near-interfacial V_O defect (neighbor substitution: 2 Hf → 2 La) in the all-amorphous HfO2/SiO2 heterostructure, in the amorphous HfO2, 5.5 Å away from interface 1 by r2SCAN meta-GGA (remark: one site in one model; the glass itself may hold the carrier; includes a wider rearrangement of the stack; the same calculation in HSE06 missed its lab check) => 0/-1 CTL referenced to the VBM of amorphous HfO2 3.73 eV, -1/-2 CTL referenced to the VBM of amorphous HfO2 3.94 eV